First-principles data

crystal & space group & case & theory & surface energy per unit area [J m-2] \\
\hline
CaPt4Au & F-43m & (100) surface, ending in half a plane of Au over 2 Pt & r2SCAN meta-GGA & 1.4 \\